Calculated properties

At the DFT-r2SCAN level, Be15Cu2Hf2 (R-3m) shows an electrons per atom (filled shells, Hf 5d) of 2.9, a band centre from the Fermi level (filled shells, Hf 5d) of -2.17 eV, an electrons per atom (filled shells, Cu 3d) of 9.6 and a band centre from the Fermi level (filled shells, Cu 3d) of -3.93 eV.

At the r2SCAN+U level, Ba3TiNb2O9 (P-3m1) shows an electrons per atom (filled shells, O 2p) of 5.0 and a band centre from the Fermi level (filled shells, O 2p) of -5.32 eV.

According to DFT-r2SCAN, TlYBeF6 (P21/m) has an electrons per atom (filled shells, F 2p) of 5.6 and a band centre from the valence band top (filled shells, F 2p) of -2.70 eV.

At the DFT-r2SCAN level, Mn2Cr6Ti (C2/m) shows an electrons per atom (filled shells, Ti 3d) of 3.0, a band centre from the Fermi level (filled shells, Ti 3d) of -1.68 eV, an electrons per atom (filled shells, Cr 3d) of 5.1, a band centre from the Fermi level (filled shells, Cr 3d) of -2.57 eV, an electrons per atom (filled shells, Mn 3d) of 5.7 and a band centre from the Fermi level (filled shells, Mn 3d) of -3.06 eV.